First-principles data

When Zn2CuO3 in Pm, No. 6 is calculated with r2SCAN meta-GGA, the density is 5.88 g/cm³, the energy above competing phases is 60 meV/atom and the cohesive energy is 3.85 eV/atom.
We ran PET-MAD, harmonic, on a structure that the potential relaxed and DFT didn't on ScSb3S6 in Cmc21 and found that its lowest optical phonon at Γ (negative if imaginary) by a learned potential is 26 cm⁻¹, its highest phonon at Γ without the LO shift by a learned potential is 341 cm⁻¹, its lowest phonon among the waves that double the cell (negative if imaginary) by a learned potential is -23 cm⁻¹, its most imaginary phonon (negative, or 0 if there is none) by a learned potential is -23 cm⁻¹ and its top of the phonon spectrum by a learned potential is 354 cm⁻¹.
When Be2SiON2 in Cmc21, No. 36 is calculated with AFQMC on cohesion (against r2SCAN), the correction by AFQMC to the cohesive energy is -0.04 eV per atom.
We ran r2SCAN+rVV10 on Mg3Y2P4 in P-3m1, No. 164 and found that its net moment is 0.0 μB per atom.
We ran r2SCAN+DMFT at 600 K with a fixed double counting on Sn2Ru2Fe2NbZr in P-4m2, No. 115 (double counting: fixed, bands: r2scan, kelvin: 600) and found that its magnetic ions' share of the states at the poorer edge of the gap by DMFT, taken as 0 if there is no gap or a wide band sets it is 0.00 %.
We ran r2SCAN+U+rVV10 on TiAsO3 in Fmm2 and found that its theoretical least direct gap is 1.18 eV.
When RuCuO5 in C2/c, No. 15 is calculated with r2SCAN+rVV10 (remark: the magnetic order is undecided), the largest atomic moment is 0.30 μB, the magnetisation is 0.05 T, the size of the spin polarisation at Fermi level is 40 % and the lead of parallel spins over the best other order is 1 meV per magnetic atom.
We ran r2SCAN meta-GGA on KLaAg6Sc3SbO12 in P312 and found that its net moment is 0.0 μB per atom.